DFT results

Task: estimate the DFT (PBE) result for a neutral Ca antisite on the Bi site in Bi2Ag4Ca (#166) (28 atoms per supercell, pure elements as reference).
Answer: energy of formation 0.19 eV

Q: What does r2SCAN+rVV10 give for a neutral S antisite on the Se site in SnZrS3Se (#156) (24 atoms per supercell, pure elements as reference) (remark: doubtful: it includes the strain energy of another functional's geometry)?
A: The energy of formation is -0.47 eV.

Q: What does SevenNet-0 (machine-learned potential) give for a neutral Mg interstitial in h-MgO (supercell size: 32 atoms, chemical potential limit: O-rich)?
A: The energy of formation is 9.38 eV.

Q: What does r2SCAN meta-GGA give for a neutral Sn vacancy in SnGaTe2 (#123) (32 atoms per supercell, pure elements as reference) (remark: doubtful)?
A: The energy of formation is 0.36 eV.

Q: What does PET-OMat-S (machine-learned potential) give for a neutral Al-on-Mo antisite in MoCrAlC (P63mc) (32-atom cell, from the pure elements)?
A: The energy of formation is 0.78 eV.

Q: What does DFT (PBEsol) give for a neutral Cd vacancy (next to 1 Se and 3 Te) in ordered CdSe0.5Te0.5 (#160) (28 atoms per supercell, pure elements as reference) (remark: doubtful)?
A: The energy of formation is 2.32 eV.

Task: estimate the MS2 result for a neutral Mg vacancy (site 2 of 2) in ZnCdMg2O4 (#156) (32 atoms per supercell, pure elements as reference) (remark: doubtful: it includes the strain energy of another functional's geometry).
Answer: energy of formation 8.26 eV

Task: estimate the DFT (PBEsol) result for a neutral H interstitial defect in Cr2ThSi2 (#139) (25 atoms per supercell, pure elements as reference).
Answer: energy of formation 0.07 eV

Q: What does PET-OMat-S (machine-learned potential) give for a neutral Si vacancy (5-fold site) in CaBe2Ge2-type Ir2CeSi2 (30 atoms per supercell, pure elements as reference)?
A: The energy of formation is 3.68 eV.

Task: estimate the SevenNet-0 (machine-learned potential) result for a neutral H vacancy (next to 2 In) in InBiH6 (#123) (32 atoms per supercell, pure elements as reference).
Answer: energy of formation -0.24 eV

Task: estimate the PET-OMat-S+D3(BJ) (machine-learned potential) result for a neutral Ga interstitial in Ga3SbAs2 (#156) (24 atoms per supercell, pure elements as reference).
Answer: energy of formation 1.70 eV

Q: What does DFT (PBEsol) give for a neutral Co antisite on the Sb site in CoTiSb (#160) ((111) biaxial strain ε = -2% (indexed on the ordered crystal's axes), 24 atoms per cell, elemental reference states)?
A: The energy of formation is 4.00 eV.

Q: What does MACE-MPA-0 (machine-learned potential) give for a neutral Sn vacancy in SnGe3 (Fmm2) (32-atom cell, Sn-rich)?
A: The energy of formation is 1.54 eV.

Q: What does DFT-LDA give for a neutral Al vacancy in AlGa2As3 (#156) (54 atoms per supercell, pure elements as reference) (remark: doubtful: it includes the strain energy of another functional's geometry)?
A: The energy of formation is 4.17 eV.

Task: estimate the DFT (PBE) result for a neutral Ti antisite on the W site in WTi3C2 (#46) (24 atoms per supercell, pure elements as reference).
Answer: energy of formation -0.85 eV

Task: estimate the r2SCAN meta-GGA result for a neutral Al vacancy in Li2GaAlO4 (C2/m) (32-atom cell, from the pure elements) (remark: doubtful: it includes the strain energy of another functional's geometry).
Answer: energy of formation 12.51 eV

Q: What does DFT (PBEsol) give for a neutral O interstitial in low cristobalite (SiO2) (supercell size: 24 atoms, chemical potential limit: O-rich)?
A: The energy of formation is 1.77 eV.

Task: estimate the r2SCAN meta-GGA result for a neutral Ti vacancy (next to 1 C and 5 N) in Ti4CN3 (Cmmm) (32-atom cell, from the pure elements).
Answer: energy of formation 4.06 eV

Task: estimate the PET-OMat-S (machine-learned potential) result for a neutral Ni vacancy (site 1 of 3) in Ni3CoSi4 (#6) (32 atoms per supercell, pure elements as reference).
Answer: energy of formation 2.06 eV

Q: What does MACE-MPA-0 (machine-learned potential) give for a neutral S vacancy (next to 3 Mo) in MoSnS4 (#187) (in-plane strain: +2.4% biaxial, plane: (0001), cell size: 24 atoms, μ_i = μ_i(pure element)) (remark: doubtful: it includes the strain energy of another functional's geometry)?
A: The energy of formation is 2.44 eV.

Q: What does DFT (PBEsol) give for a neutral Li antisite on the Pd site in InPdLi2 (#216) (32 atoms per supercell, pure elements as reference) (remark: doubtful: it includes the strain energy of another functional's geometry)?
A: The energy of formation is 0.89 eV.

Task: estimate the r2SCAN meta-GGA result for a neutral Te antisite on the Zn site in ZnLaCsTe3 (#63) (36 atoms per supercell, pure elements as reference) (remark: doubtful: it includes the strain energy of another functional's geometry).
Answer: energy of formation 2.15 eV

Q: What does DFT (PBE) give for a neutral Cu interstitial defect in ordered Si0.5Ge0.5 (#156) (supercell size: 32 atoms, chemical potential limit: Ge-rich)?
A: The energy of formation is 1.47 eV.

Task: estimate the MACE-MPA-0 (machine-learned potential) result for a neutral Ge vacancy in Ge3N4 (#220) (supercell size: 28 atoms, chemical potential limit: Ge-rich).
Answer: energy of formation 7.79 eV